Compound & System & Method & Remark & Result \\
\hline
Zr(CH$_{3}$CH(CH$_{2}$)CH$_{3}$)F$_{3}$* ⟶ ZrF$_{3}$* + CH$_{3}$CH(CH$_{2}$)CH$_{3}$* over the Al termination of D023-type ZrAl$_{3}$(110) & - & harmonic transition-state theory on r²SCAN+rVV10//rev-vdW-DF2 & the same calculation in rev-vdW-DF2 missed its lab check on barriers & log10 of the rate constant of the forward reaction in s⁻¹ at 200 °C -0.6; log10 of the rate constant of the forward reaction in s⁻¹ at 300 °C 1.8; log10 of the rate constant of the forward reaction in s⁻¹ at 400 °C 3.5; log₁₀(k_−1/s⁻¹), reverse step, per site with θ = 1 for each reacting adsorbate, T = 300 °C 6.0 \\
the reaction Ni(CH2CHCH2)* + O* → Ni(CH2CHCH)* + OH* on Ni(111) & - & harmonic transition-state theory on RPBE//rev-vdW-DF2 & - & base-10 logarithm of the per-site forward rate constant in s⁻¹ at 200 °C and unit coverages -4.3; base-10 logarithm of the per-site forward rate constant in s⁻¹ at 300 °C and unit coverages -1.5; base-10 logarithm of the per-site forward rate constant in s⁻¹ at 400 °C and unit coverages 0.5; log₁₀(k_−1/s⁻¹), reverse step, per site with θ = 1 for each reacting adsorbate, T = 300 °C 6.1 \\
surface step NH$_{3}$* + F* → NH$_{2}$* + HF* on the (100) face of iridium & - & harmonic transition-state theory on optB88-vdW//rev-vdW-DF2 & the same calculation in rev-vdW-DF2 missed its lab check on barriers; a lower minimum lies just before the saddle & base-10 logarithm of the per-site forward rate constant in s⁻¹ at 200 °C and unit coverages 4.2; base-10 logarithm of the per-site forward rate constant in s⁻¹ at 300 °C and unit coverages 5.5; base-10 logarithm of the per-site forward rate constant in s⁻¹ at 400 °C and unit coverages 6.4 \\
reaction Co(acac)2* + H* → Co(acac)* + Hacac* on Co/Si-terminated CoSi2(110) & Hacac: acetylacetone (enol), acac: acetylacetonate & harmonic transition-state theory on RPBE//rev-vdW-DF2 & a lower path, on which other bonds change too, may exist; only an estimate, as no saddle converged & base-10 logarithm of the per-site forward rate constant in s⁻¹ at 200 °C and unit coverages -6.9; base-10 logarithm of the per-site forward rate constant in s⁻¹ at 300 °C and unit coverages -3.4; base-10 logarithm of the per-site forward rate constant in s⁻¹ at 400 °C and unit coverages -0.9; log₁₀(k_−1/s⁻¹), reverse step, per site with θ = 1 for each reacting adsorbate, T = 300 °C -10.6 \\